Computed values

La3Ni2PtZn3 (P-62m) was studied in r2SCAN meta-GGA, where its bulk modulus equals 79 GPa. trigonal Ba$_{3}$CaRu$_{2}$O$_{9}$ (P-3m1, No. 164) was studied in r2SCAN meta-GGA, where its bulk modulus equals 133 GPa. hexagonal CoNi$_{7}$ (P-6m2, No. 187) was studied in r2SCAN meta-GGA, where its bulk modulus equals 219 GPa. Within r2SCAN meta-GGA, monoclinic K$_{5}$ReO$_{6}$ (C2/m, No. 12) is found to have a bulk modulus of 44 GPa. cubic Mg$_{6}$VH$_{16}$ (Fm-3m, No. 225) was studied in r2SCAN meta-GGA, where its bulk modulus equals 58 GPa. Within r²SCAN+rVV10, monoclinic Zn$_{2}$(O$_{2}$)F$_{4}$ (C2/m, No. 12) is found to have a bulk modulus of 22 GPa. Within r²SCAN+U+rVV10, rhombohedral MnTiF$_{6}$·6H$_{2}$O (R-3, No. 148) is found to have a bulk modulus of 8 GPa. Within r²SCAN+rVV10, LaY2Se3 (P-3m1) is found to have a bulk modulus of 83 GPa. tetragonal Zr$_{5}$CoRu$_{4}$ (P4/mmm, No. 123) was studied in r2SCAN meta-GGA, where its bulk modulus equals 178 GPa. Within r2SCAN meta-GGA, avogadrite (KBF$_{4}$) is found to have a bulk modulus of 24 GPa. Within r2SCAN meta-GGA, monoclinic Hg$_{4}$SiS$_{6}$ (Cc, No. 9) is found to have a bulk modulus of 40 GPa. orthorhombic Y$_{2}$MoO$_{5}$ (Pnma, No. 62) was studied in r²SCAN+U, where its bulk modulus equals 199 GPa. tetragonal Mn$_{4}$FeRh$_{5}$ (P4/mmm, No. 123) was studied in r2SCAN meta-GGA, where its bulk modulus equals 190 GPa. Within r2SCAN meta-GGA, cubic La$_{4}$IrZn (F-43m, No. 216) is found to have a bulk modulus of 50 GPa. Within r2SCAN meta-GGA, orthorhombic Fe$_{7}$Ni$_{5}$ (Cmmm, No. 65) is found to have a bulk modulus of 187 GPa. orthorhombic TiIr$_{2}$Al$_{8}$ (Immm, No. 71) was studied in r2SCAN meta-GGA, where its bulk modulus equals 142 GPa. Within r2SCAN meta-GGA, Ca2Pt3Si (R-3m) is found to have a bulk modulus of 136 GPa. tetragonal GdAg$_{2}$Si$_{2}$ (I4/mmm, No. 139) was studied in r2SCAN meta-GGA, where its bulk modulus equals 104 GPa. orthorhombic La$_{4}$Pt$_{3}$Au (Pmm2, No. 25) was studied in r2SCAN meta-GGA, where its bulk modulus equals 84 GPa. LuCu2O4 (I41/a) was studied in r2SCAN meta-GGA, where its bulk modulus equals 183 GPa. Pt12In3Sn (P4/mmm) was studied in r2SCAN meta-GGA, where its bulk modulus equals 220 GPa. monoclinic C$_{6}$H$_{6}$NNaO$_{3}$S (P2$_{1}$/c, No. 14) was studied in r²SCAN+rVV10, where its bulk modulus equals 15 GPa. orthorhombic Sr$_{3}$CaGa$_{2}$ (Immm, No. 71) was studied in r2SCAN meta-GGA, where its bulk modulus equals 23 GPa. tetragonal MgTi$_{2}$O$_{4}$ (I4$_{1}$/a, No. 88) was studied in r²SCAN+U, where its bulk modulus equals 163 GPa.